PBEsol with spin-orbit coupling in second variation gives ReMnSi (rhenium manganese silicide) (Pnma, #62) an orbital moment of the most magnetic atom in PBEsol of 0.10 μB.

PBEsol with spin-orbit coupling in second variation predicts that L10-ordered FeAu has an orbital moment of the most magnetic atom in PBEsol of 0.066 μB.